Relaxed structures from a DFT study of the etch step (*O)3SiF + HF(g) + NH3(g) → (*O)2SiF2 + *OH + NH3(g) (HF breaking the Si-O back bond, with NH3 as the proton's relay) on α-cristobalite SiO2(101) with 4.9 single silanols per nm²

They can include metastable forms and reference structures, such as a clean host or a free molecule. Learned potentials proposed many of the starting structures, and made any amorphous part.

A slab (F2H19NO63Si32), relaxed in r2SCAN+rVV10 with the first 40 atoms held:
117
Lattice="12.8567 0 0 -2.0524 12.6918 0 0 0 25" pbc="T T F"
H 7.08 2.814 6
H 3.353 5.987 6
H -0.375 9.16 6
H 8.755 12.333 6
H 1.73 0.184 6.474
H 10.859 3.357 6.474
H 7.132 6.53 6.474
H 3.405 9.703 6.474
O 5.86 1.102 7.332
O 2.133 4.275 7.332
O 11.262 7.448 7.332
O 7.535 10.621 7.332
Si 6.589 2.542 7.355
Si 2.862 5.715 7.355
Si -0.866 8.888 7.355
Si 8.264 12.061 7.355
Si 2.254 0.295 7.843
O 9.267 0.518 7.774
Si 11.383 3.467 7.843
O 5.539 3.691 7.774
Si 7.656 6.64 7.843
O 1.812 6.864 7.774
Si 3.929 9.813 7.843
O 10.941 10.037 7.774
O 0 2.816 7.898
O 9.129 5.989 7.898
O 5.402 9.162 7.898
O 1.675 12.335 7.898
Si 5.232 0.017 8.345
O 2.383 1.84 8.29
Si 1.505 3.19 8.345
O 11.512 5.013 8.29
Si 10.634 6.363 8.345
O 7.785 8.186 8.29
Si 6.907 9.536 8.345
O 4.058 11.358 8.29
O 7.806 2.577 8.414
O 4.078 5.75 8.414
O 0.351 8.923 8.414
O 9.481 12.096 8.414
Si 9.107 1.722 8.847
Si 5.369 4.889 8.846
O 10.409 2.677 8.866
O 6.681 5.836 8.867
Si 1.653 8.066 8.85
O 2.953 9.024 8.863
Si 10.778 11.237 8.852
O -0.774 12.191 8.864
O 5.29 0.651 9.826
O 1.519 3.833 9.826
O 10.656 6.984 9.827
O 6.943 10.16 9.84
O 5.093 4.286 10.316
O 10.57 10.67 10.349
O 8.938 1.15 10.351
O 1.484 7.497 10.351
O 1.834 11.634 11.226
Si 4.66 0.36 11.276
O 0.197 2.14 11.309
Si 0.945 3.579 11.309
Si 10.086 6.748 11.313
O 5.649 8.424 11.297
Si 6.376 9.865 11.323
O 9.333 5.319 11.381
O 3.622 1.533 11.649
O -0.076 4.75 11.728
O 9.055 7.932 11.671
O 5.323 11.035 11.718
O 7.193 3.758 11.777
Si 5.719 4.417 11.8
Si 9.466 1.337 11.866
Si 2.053 7.667 11.859
Si -1.723 10.83 11.858
O 3.526 7.039 12.008
O -0.246 10.19 11.967
O 10.941 0.719 12.072
O 5.884 5.964 12.22
O 9.564 2.882 12.328
Si 8.634 4.222 12.344
O 2.152 9.227 12.286
Si 1.277 10.578 12.319
O -1.588 12.39 12.275
O 5.837 0.361 12.389
Si 12.482 1.071 12.382
O 2.162 3.602 12.373
O 11.313 6.833 12.354
Si 5.067 7.35 12.369
O 7.552 9.915 12.43
O 8.444 0.539 12.834
Si 3.433 2.691 12.765
O 4.757 3.617 12.831
Si -0.263 5.948 12.809
O 1.052 6.883 12.845
Si 8.864 9.052 12.83
Si 5.124 12.24 12.765
O 10.144 10.047 12.862
O 1.41 11.306 13.777
O -0.26 1.71 13.889
O 8.445 4.711 13.86
O 5.18 7.932 13.874
H 0.646 1.85 14.198
O 3.049 2.002 14.192
F 4.923 11.661 14.218
H 3.387 1.112 14.339
O -0.56 5.354 14.279
H 9.026 5.377 14.327
H 6.059 8.014 14.26
O 8.57 8.378 14.267
H 1.823 10.798 14.478
H 9.157 7.695 14.638
H 11.506 5.791 14.695
H 9.703 3.143 14.86
H 11.354 3.339 14.867
F 10.037 6.06 15.229
N 10.494 3.485 15.407
H 10.333 4.533 15.524
H 10.553 2.998 16.294

A slab (FH15O63Si32), relaxed in r2SCAN+rVV10 with the first 40 atoms held:
111
Lattice="12.8567 0 0 -2.0524 12.6918 0 0 0 25" pbc="T T F"
H 7.08 2.814 6
H 3.353 5.987 6
H -0.375 9.16 6
H 8.755 12.333 6
H 1.73 0.184 6.474
H 10.859 3.357 6.474
H 7.132 6.53 6.474
H 3.405 9.703 6.474
O 5.86 1.102 7.332
O 2.133 4.275 7.332
O 11.262 7.448 7.332
O 7.535 10.621 7.332
Si 6.589 2.542 7.355
Si 2.862 5.715 7.355
Si -0.866 8.888 7.355
Si 8.264 12.061 7.355
Si 2.254 0.295 7.843
O 9.267 0.518 7.774
Si 11.383 3.467 7.843
O 5.539 3.691 7.774
Si 7.656 6.64 7.843
O 1.812 6.864 7.774
Si 3.929 9.813 7.843
O 10.941 10.037 7.774
O 0 2.816 7.898
O 9.129 5.989 7.898
O 5.402 9.162 7.898
O 1.675 12.335 7.898
Si 5.232 0.017 8.345
O 2.383 1.84 8.29
Si 1.505 3.19 8.345
O 11.512 5.013 8.29
Si 10.634 6.363 8.345
O 7.785 8.186 8.29
Si 6.907 9.536 8.345
O 4.058 11.358 8.29
O 7.806 2.577 8.414
O 4.078 5.75 8.414
O 0.351 8.923 8.414
O 9.481 12.096 8.414
Si 9.109 1.722 8.848
Si 10.776 11.237 8.85
O 10.409 2.678 8.862
Si 5.378 4.891 8.853
O 6.679 5.848 8.863
Si 1.649 8.065 8.854
O 2.952 9.02 8.865
O -0.773 12.188 8.865
O 5.258 0.629 9.838
O 1.537 3.836 9.821
O 10.671 7.016 9.816
O 6.902 10.166 9.834
O 5.196 4.301 10.347
O 10.541 10.664 10.34
O 8.942 1.153 10.35
O 1.444 7.498 10.354
O 0.139 2.132 11.234
O 9.196 5.355 11.202
Si 4.607 0.4 11.293
Si 0.883 3.57 11.266
Si 9.994 6.763 11.252
O 5.476 8.531 11.313
Si 6.275 9.936 11.302
O 1.759 11.682 11.301
O 3.595 1.615 11.617
O -0.162 4.752 11.608
O 8.982 7.97 11.591
O 5.278 11.158 11.666
Si 9.447 1.393 11.871
Si 5.684 4.52 11.877
Si 1.931 7.669 11.89
Si 11.063 10.838 11.861
O -0.325 10.186 12.004
O 10.907 0.762 12.125
O 7.16 3.91 12.115
O 3.403 7.051 12.088
O 9.568 2.96 12.232
O 5.796 6.087 12.235
Si 8.7 4.316 12.349
O 2.035 9.227 12.317
O -1.641 12.397 12.26
O 5.771 0.428 12.418
Si 12.463 1.1 12.373
O 2.047 3.61 12.389
O 11.153 6.757 12.381
Si 4.936 7.446 12.399
O 7.46 9.957 12.399
Si 1.192 10.601 12.364
Si -0.393 5.884 12.746
O 8.383 0.646 12.828
Si 3.366 2.749 12.754
O 4.643 3.734 12.837
O 0.886 6.869 12.834
Si 8.764 9.073 12.76
O 10.042 10.063 12.846
Si 5.082 12.327 12.76
O -0.161 1.782 13.834
O 8.917 5.017 13.806
O 1.334 11.327 13.817
O 5.05 8.035 13.9
H 0.746 1.751 14.169
O 3.008 2.039 14.176
H 9.817 4.968 14.159
O -0.759 5.175 14.165
H 5.926 8.234 14.249
O 8.446 8.335 14.17
F 4.922 11.694 14.191
H -0.377 4.309 14.344
H 8.698 7.409 14.257
H 3.464 1.218 14.387
H 1.376 10.768 14.595

A slab (F2H19NO63Si32), relaxed in r2SCAN+rVV10 with the first 40 atoms held:
117
Lattice="12.8567 0 0 -2.0524 12.6918 0 0 0 25" pbc="T T F"
H 7.08 2.814 6
H 3.353 5.987 6
H -0.375 9.16 6
H 8.755 12.333 6
H 1.73 0.184 6.474
H 10.859 3.357 6.474
H 7.132 6.53 6.474
H 3.405 9.703 6.474
O 5.86 1.102 7.332
O 2.133 4.275 7.332
O 11.262 7.448 7.332
O 7.535 10.621 7.332
Si 6.589 2.542 7.355
Si 2.862 5.715 7.355
Si -0.866 8.888 7.355
Si 8.264 12.061 7.355
Si 2.254 0.295 7.843
O 9.267 0.518 7.774
Si 11.383 3.467 7.843
O 5.539 3.691 7.774
Si 7.656 6.64 7.843
O 1.812 6.864 7.774
Si 3.929 9.813 7.843
O 10.941 10.037 7.774
O 0 2.816 7.898
O 9.129 5.989 7.898
O 5.402 9.162 7.898
O 1.675 12.335 7.898
Si 5.232 0.017 8.345
O 2.383 1.84 8.29
Si 1.505 3.19 8.345
O 11.512 5.013 8.29
Si 10.634 6.363 8.345
O 7.785 8.186 8.29
Si 6.907 9.536 8.345
O 4.058 11.358 8.29
O 7.806 2.577 8.414
O 4.078 5.75 8.414
O 0.351 8.923 8.414
O 9.481 12.096 8.414
Si 9.108 1.726 8.847
Si 5.372 4.89 8.849
Si 10.776 11.233 8.847
O 10.414 2.672 8.866
O 6.679 5.841 8.864
Si 1.651 8.065 8.851
O 2.952 9.025 8.863
O -0.776 12.189 8.867
O 5.28 0.639 9.834
O 1.514 3.827 9.828
O 10.707 6.997 9.824
O 6.914 10.17 9.833
O 5.128 4.294 10.329
O 1.469 7.497 10.348
O 10.542 10.627 10.325
O 8.938 1.184 10.365
O 9.252 5.3 11.169
Si 4.638 0.391 11.287
O 0.19 2.14 11.32
Si 0.916 3.595 11.306
Si 10.052 6.706 11.267
O 5.541 8.496 11.313
Si 6.33 9.904 11.313
O 1.795 11.674 11.276
O 3.622 1.589 11.635
O 9.021 7.908 11.592
O -0.121 4.759 11.688
O 5.334 11.121 11.713
Si 5.697 4.476 11.834
Si 11.093 10.785 11.835
Si 9.457 1.413 11.876
O 7.171 3.831 11.922
Si 1.979 7.673 11.875
O -0.281 10.163 11.956
O 10.915 0.768 12.126
O 3.452 7.046 12.061
O 5.836 6.036 12.214
O -1.636 12.351 12.213
O 9.553 2.954 12.345
Si 8.661 4.32 12.321
O 2.106 9.238 12.288
Si 1.23 10.587 12.332
O 5.815 0.405 12.405
Si 12.485 1.052 12.369
O 2.123 3.627 12.38
O 11.179 6.698 12.42
Si 4.989 7.402 12.386
O 7.53 9.925 12.392
Si 3.407 2.733 12.764
O 4.71 3.685 12.847
Si -0.325 5.898 12.845
O 0.932 6.919 12.829
Si 8.816 9.01 12.758
O 10.099 10.003 12.842
Si 5.116 12.309 12.772
O 8.425 0.632 12.864
O 8.689 5.107 13.726
O 1.341 11.314 13.792
O -0.201 1.588 13.904
O 5.122 7.981 13.891
H 0.688 1.837 14.195
O 3.032 2.02 14.181
H 8.69 7.326 14.208
H 6.009 8.101 14.247
O 8.492 8.273 14.166
F 4.957 11.725 14.229
H 3.399 1.143 14.334
O -0.403 5.288 14.318
H 9.298 4.77 14.447
H 1.459 10.744 14.555
H 11.647 4.891 14.71
H 9.456 1.42 14.781
H 11.111 1.505 14.951
N 10.21 1.778 15.364
H 10.217 2.935 15.401
F 10.313 4.211 15.399
H 10.124 1.381 16.292

A slab (FH15O63Si32), relaxed in r2SCAN+rVV10 with the first 40 atoms held:
111
Lattice="12.8567 0 0 -2.0524 12.6918 0 0 0 25" pbc="T T F"
H 7.08 2.814 6
H 3.353 5.987 6
H -0.375 9.16 6
H 8.755 12.333 6
H 1.73 0.184 6.474
H 10.859 3.357 6.474
H 7.132 6.53 6.474
H 3.405 9.703 6.474
O 5.86 1.102 7.332
O 2.133 4.275 7.332
O 11.262 7.448 7.332
O 7.535 10.621 7.332
Si 6.589 2.542 7.355
Si 2.862 5.715 7.355
Si -0.866 8.888 7.355
Si 8.264 12.061 7.355
Si 2.254 0.295 7.843
O 9.267 0.518 7.774
Si 11.383 3.467 7.843
O 5.539 3.691 7.774
Si 7.656 6.64 7.843
O 1.812 6.864 7.774
Si 3.929 9.813 7.843
O 10.941 10.037 7.774
O 0 2.816 7.898
O 9.129 5.989 7.898
O 5.402 9.162 7.898
O 1.675 12.335 7.898
Si 5.232 0.017 8.345
O 2.383 1.84 8.29
Si 1.505 3.19 8.345
O 11.512 5.013 8.29
Si 10.634 6.363 8.345
O 7.785 8.186 8.29
Si 6.907 9.536 8.345
O 4.058 11.358 8.29
O 7.806 2.577 8.414
O 4.078 5.75 8.414
O 0.351 8.923 8.414
O 9.481 12.096 8.414
Si 9.107 1.723 8.849
Si 5.373 4.89 8.849
O 10.408 2.677 8.864
O 6.68 5.841 8.865
Si 1.651 8.065 8.852
O 2.953 9.022 8.864
Si 10.778 11.238 8.851
O -0.773 12.189 8.865
O 5.274 0.639 9.832
O 1.538 3.839 9.819
O 10.677 6.979 9.835
O 6.912 10.165 9.834
O 5.14 4.293 10.331
O 10.554 10.672 10.347
O 8.931 1.164 10.354
O 1.462 7.501 10.352
O 0.151 2.127 11.227
Si 4.622 0.381 11.28
Si 0.897 3.565 11.269
O 9.209 5.348 11.276
Si 10.042 6.739 11.295
O 5.548 8.473 11.305
Si 6.305 9.901 11.305
O 1.782 11.66 11.258
O 3.597 1.577 11.619
O -0.144 4.741 11.63
O 9.042 7.96 11.626
O 5.278 11.095 11.686
Si 5.67 4.468 11.848
Si 9.442 1.37 11.877
Si 1.968 7.673 11.881
Si 11.089 10.849 11.864
O 7.141 3.814 11.985
O -0.298 10.199 12.001
O 10.912 0.753 12.096
O 3.44 7.049 12.068
O 5.814 6.024 12.241
O 9.537 2.927 12.302
Si 8.647 4.275 12.341
O 2.077 9.232 12.308
Si 1.225 10.599 12.346
O -1.626 12.407 12.27
O 5.788 0.395 12.404
Si 12.462 1.103 12.364
O 2.072 3.59 12.38
O 11.198 6.717 12.42
Si 4.98 7.402 12.391
O 7.494 9.945 12.397
O 8.397 0.587 12.829
Si 3.37 2.709 12.757
O 4.66 3.682 12.84
Si -0.324 5.868 12.789
O 0.925 6.893 12.83
Si 8.804 9.077 12.775
Si 5.085 12.281 12.759
O 10.075 10.075 12.856
O -0.213 1.801 13.825
O 8.762 5.015 13.791
O 1.376 11.338 13.794
O 5.102 7.999 13.889
H 0.688 1.825 14.174
O 3.013 1.989 14.173
O -0.468 5.174 14.241
H 5.983 8.19 14.232
O 8.471 8.361 14.194
F 4.907 11.668 14.2
H 3.371 1.106 14.316
H -0.599 4.22 14.263
H 8.841 7.483 14.336
H 1.635 10.796 14.543
H 8.625 4.487 14.581

A slab (F2H19NO63Si32), relaxed in r2SCAN+rVV10 with the first 40 atoms held:
117
Lattice="12.8567 0 0 -2.0524 12.6918 0 0 0 25" pbc="T T F"
H 7.08 2.814 6
H 3.353 5.987 6
H -0.375 9.16 6
H 8.755 12.333 6
H 1.73 0.184 6.474
H 10.859 3.357 6.474
H 7.132 6.53 6.474
H 3.405 9.703 6.474
O 5.86 1.102 7.332
O 2.133 4.275 7.332
O 11.262 7.448 7.332
O 7.535 10.621 7.332
Si 6.589 2.542 7.355
Si 2.862 5.715 7.355
Si -0.866 8.888 7.355
Si 8.264 12.061 7.355
Si 2.254 0.295 7.843
O 9.267 0.518 7.774
Si 11.383 3.467 7.843
O 5.539 3.691 7.774
Si 7.656 6.64 7.843
O 1.812 6.864 7.774
Si 3.929 9.813 7.843
O 10.941 10.037 7.774
O 0 2.816 7.898
O 9.129 5.989 7.898
O 5.402 9.162 7.898
O 1.675 12.335 7.898
Si 5.232 0.017 8.345
O 2.383 1.84 8.29
Si 1.505 3.19 8.345
O 11.512 5.013 8.29
Si 10.634 6.363 8.345
O 7.785 8.186 8.29
Si 6.907 9.536 8.345
O 4.058 11.358 8.29
O 7.806 2.577 8.414
O 4.078 5.75 8.414
O 0.351 8.923 8.414
O 9.481 12.096 8.414
Si 9.109 1.723 8.85
Si 5.371 4.891 8.848
Si 10.779 11.238 8.85
O 10.408 2.679 8.865
O 6.68 5.84 8.867
Si 1.65 8.064 8.854
O 2.954 9.02 8.862
O -0.773 12.191 8.864
O 5.242 0.642 9.835
O 1.53 3.874 9.798
O 10.678 6.976 9.836
O 6.944 10.144 9.843
O 5.136 4.298 10.335
O 1.455 7.487 10.345
O 10.561 10.669 10.344
O 8.95 1.17 10.363
O 0.206 2.148 11.23
Si 4.645 0.401 11.314
Si 0.917 3.604 11.258
O 9.197 5.364 11.295
Si 10.048 6.744 11.297
O 5.538 8.469 11.304
Si 6.328 9.876 11.307
O 1.856 11.665 11.368
O -0.15 4.752 11.635
O 9.047 7.97 11.623
O 3.631 1.594 11.693
O 5.332 11.1 11.666
Si 5.685 4.476 11.842
Si -1.715 10.86 11.845
Si 9.49 1.391 11.874
Si 1.969 7.675 11.872
O 7.151 3.807 11.978
O 3.436 7.013 12.034
O -0.263 10.186 11.964
O 10.963 0.787 12.089
O 5.832 6.03 12.244
O -1.58 12.419 12.234
O 9.551 2.944 12.308
O 2.125 3.676 12.323
O 2.111 9.228 12.275
O 5.882 0.449 12.37
Si 12.522 1.117 12.361
Si 8.651 4.283 12.366
O 11.193 6.718 12.431
Si 4.96 7.393 12.38
O 7.492 9.882 12.432
Si 1.242 10.586 12.424
Si 5.144 12.286 12.728
O 8.459 0.594 12.845
Si 3.362 2.759 12.794
Si -0.318 5.878 12.797
O 0.926 6.903 12.827
Si 8.862 9.091 12.769
O 10.107 10.111 12.848
O 4.712 3.68 12.874
O -0.142 1.792 13.828
O 8.709 4.85 13.884
O 5.044 7.981 13.884
O 1.199 11.144 13.921
H 8.68 5.8 14.041
H 0.767 1.834 14.165
O 2.925 2.162 14.223
H 6.109 2.704 14.227
H 5.893 8.264 14.235
O 8.665 8.325 14.2
F 4.97 11.684 14.175
H -0.638 4.253 14.295
O -0.456 5.197 14.253
H 1.819 11.776 14.331
H 3.486 1.452 14.632
H 7.303 1.668 14.694
H 9.262 8.566 14.911
H 5.532 1.185 15.047
N 6.396 2.047 14.953
F 4.587 0.442 15.106
H 6.499 2.559 15.822

A slab (F2H19NO63Si32), relaxed in r2SCAN+rVV10 with the first 40 atoms held:
117
Lattice="12.8567 0 0 -2.0524 12.6918 0 0 0 25" pbc="T T F"
H 7.08 2.814 6
H 3.353 5.987 6
H -0.375 9.16 6
H 8.755 12.333 6
H 1.73 0.184 6.474
H 10.859 3.357 6.474
H 7.132 6.53 6.474
H 3.405 9.703 6.474
O 5.86 1.102 7.332
O 2.133 4.275 7.332
O 11.262 7.448 7.332
O 7.535 10.621 7.332
Si 6.589 2.542 7.355
Si 2.862 5.715 7.355
Si -0.866 8.888 7.355
Si 8.264 12.061 7.355
Si 2.254 0.295 7.843
O 9.267 0.518 7.774
Si 11.383 3.467 7.843
O 5.539 3.691 7.774
Si 7.656 6.64 7.843
O 1.812 6.864 7.774
Si 3.929 9.813 7.843
O 10.941 10.037 7.774
O 0 2.816 7.898
O 9.129 5.989 7.898
O 5.402 9.162 7.898
O 1.675 12.335 7.898
Si 5.232 0.017 8.345
O 2.383 1.84 8.29
Si 1.505 3.19 8.345
O 11.512 5.013 8.29
Si 10.634 6.363 8.345
O 7.785 8.186 8.29
Si 6.907 9.536 8.345
O 4.058 11.358 8.29
O 7.806 2.577 8.414
O 4.078 5.75 8.414
O 0.351 8.923 8.414
O 9.481 12.096 8.414
Si 9.107 1.719 8.846
O 10.406 2.678 8.863
Si 5.373 4.89 8.851
O 6.68 5.842 8.864
Si 1.654 8.067 8.852
O 2.953 9.025 8.865
Si 10.777 11.239 8.855
O -0.772 12.189 8.864
O 5.275 0.651 9.827
O 1.579 3.843 9.812
O 6.886 10.208 9.805
O 10.623 6.954 9.859
O 8.943 1.112 10.333
O 5.141 4.304 10.336
O 1.487 7.505 10.358
O 10.568 10.688 10.36
O 0.128 2.154 11.186
Si 0.907 3.572 11.24
Si 4.625 0.399 11.275
O 5.625 8.495 11.329
Si 6.32 9.954 11.29
O 1.797 11.672 11.255
O 9.165 5.405 11.423
Si 10.022 6.772 11.354
O 3.593 1.592 11.612
O -0.12 4.772 11.56
O 9.078 8.018 11.739
O 5.247 11.107 11.68
Si 9.453 1.356 11.848
Si 5.683 4.474 11.853
Si 2.014 7.689 11.88
Si -1.751 10.884 11.877
O 7.14 3.8 11.987
O -0.281 10.234 12.019
O 10.926 0.745 12.1
O 3.494 7.093 12.081
O 9.564 2.921 12.193
O 5.843 6.029 12.25
Si 12.47 1.127 12.336
O 2.092 9.247 12.31
O 7.556 10.103 12.301
O -1.587 12.452 12.258
O 5.787 0.427 12.404
O 2.049 3.587 12.385
Si 8.643 4.232 12.414
O 11.236 6.73 12.437
Si 5.043 7.426 12.411
Si 1.245 10.617 12.353
Si -0.283 5.879 12.728
Si 5.083 12.302 12.749
O 8.407 0.591 12.816
Si 3.367 2.723 12.75
O 4.644 3.706 12.836
O 0.978 6.88 12.828
Si 8.789 9.194 12.829
O 10.105 10.145 12.9
O -0.164 1.867 13.784
O 1.399 11.328 13.817
O 5.186 8.018 13.906
H -0.305 4.102 14.045
O 8.781 4.596 13.971
H 0.739 1.802 14.128
O -0.416 5.06 14.147
O 3.001 1.998 14.166
H 6.075 8.247 14.215
O 8.279 8.655 14.244
F 4.888 11.696 14.193
H 3.382 1.126 14.316
H 8.613 5.465 14.405
H 1.966 10.882 14.451
H 8.623 7.876 14.757
H 11.322 5.097 15.548
F 8.844 6.602 15.528
H 10.067 4.113 15.971
H 9.778 5.806 15.983
N 10.532 4.986 16.204
H 10.853 4.972 17.163
